Computed values

* rutile (TiO2), Rh-for-Ti substitution, charge 0, spin 1/2, about C2h symmetry, nucleus: Ti with 6 O at 1.92 to 1.99 Å, 3.58 Å from the atom with the most spin, mean of 4 alike: DD-PBE0 on HSE06 geometries atomic spin population (Voronoi partitioning) 0.001 electrons
* clean monoclinic HfO2(001) surface, N atom (in C4H13N2Si; bonded to 2 C and Si) of reacted SiH(NMe2)3 (split into C4H13N2Si (on Hf and O) and C2H6N (on Hf)), adsorbate coverage of 0.95 per nm²: r2SCAN ΔSCF on r2SCAN+rVV10 geometries (remark: its lab check passed, but had no case like this; the surface is metastable, as it has a lower form; other products may be lower) N 1s binding energy (referenced to the vacuum level of the adsorbate-free surface, calibrated to one measured line) 404.04 eV
* Br-terminated Si(100)-(2×1), one Br per dimer atom, etch step (*Si)2(*SiBr)SiBr + Cl(g) → (*Si)2SiBrCl + *SiBr• (Cl• breaking the Si-Si dimer bond), A = 1.18 nm² per surface cell: transition-state theory on RPBE//r2SCAN+rVV10 (remark: r2SCAN+rVV10 missed its lab check on barriers; a barrierless path may exist; semilocal DFT tends to lower or remove radicals' barriers) common logarithm of the elementary-step rate constant in s⁻¹ at 25 °C, referenced to the adsorbed state 0.7, common logarithm of the elementary-step rate constant in s⁻¹ at 250 °C, referenced to the adsorbed state 5.7, common logarithm of the elementary-step rate constant in s⁻¹ at 600 °C, referenced to the adsorbed state 8.4
* bare RuAl(110) surface, ordered monolayer of the carboxylic acid C9H18O2 (R-COOH → RCOO* + ½ H2, R = octyl), packing density 3.99 molecules/nm², 1 per supercell: rev-vdW-DF2 (remark: not checked against measurements; r2SCAN+rVV10's magnetism here may be an artefact) per-molecule reaction energy ΔEr (from the uncoated surface and gaseous reactant, ΔEr < 0 favorable) -1.95 eV, reaction energy per unit area relative to the uncoated surface and gas-phase molecules (negative = favorable) -7.8 eV/nm², WF of the uncoated surface 4.95 eV
* reaction Ru(C6H6)* → Ru(cyclo[CCHCHCHCHCH])* + H* on Ru/Si-terminated CsCl-type RuSi(110) precovered with 14.4 Si per nm², lateral cell area: 0.97 nm²: optB88-vdW//rev-vdW-DF2 (remark: the same calculation in rev-vdW-DF2 missed its lab check on clean surfaces' barriers; the surface itself rearranges; the barrier may be too low, as DFT didn't follow the whole path) intrinsic activation energy of the surface step, from the adsorbed reactant 1.90 eV, reverse barrier referenced to the products adsorbed separately 1.48 eV
* step HCOOH* → HCO* + OH* on the (211) surface of iridium precovered with 1.6 (EtCp) per nm², lateral cell area: 1.82 nm²: rev-vdW-DF2 d(C–O) at the transition state for the bond being cleaved 2.31 Å, magnitude of the imaginary frequency at the transition state in the rigid-slab approximation 39 cm^-1, net Bader charge of the adsorbate at the transition state -0.69 e, zero-point energy correction to the forward activation energy -0.07 eV
* thermal ALD of HfSi on Si-terminated HfSi(210) (axes b < c < a) from HfF4, then SiH4, doses: 10 Pa for 2 s then 100 Pa for 10 s, with 5 s purges: a mean-field microkinetic model on optB88-vdW//rev-vdW-DF2 (worse than guessing on published processes) (remark: this model missed its lab check; some by-products' volatility is assumed; no growth of HfSi; that may be false, as this functional puts deposition too far uphill) net per-cycle Hf growth at 400 °C 0.021 atoms/nm², net per-cycle Si growth at 400 °C 0.043 atoms/nm²
* zinc-blende CdS (F-43m), Pd on Cd's site: r2SCAN with HSE06 band edges (remark: less sure for a partly filled d or f shell) charge-state transition level (+/0) referenced to the VBM 0.71 eV, charge-state transition level (+/0) under the CBM 1.40 eV, charge-state transition level (0/-) referenced to the VBM 1.70 eV, charge-state transition level (0/-) under the CBM 0.41 eV